gas-phase ion-pair formation e⁻ + Co(EtCp)H → CoH⁺ + EtCp⁻ + e⁻ / ωB97M-V//ωB97X-D3(BJ) (remark: not checked against measurements) / 0 K thermochemical threshold energy: 9.54 eV